| compound | space group | method | result |
|---|---|---|---|
| HgReCl$_{6}$ | R3, rhombohedral | HSE | calculated band gap 2.49 eV |
| YMnGa | Imma | r²SCAN | mass density 6.04 g cm⁻³; formation energy with respect to competing phases 57 meV per atom; cohesive energy per atom 3.85 eV atom⁻¹; density of states at the Fermi level 0.65 per eV per atom |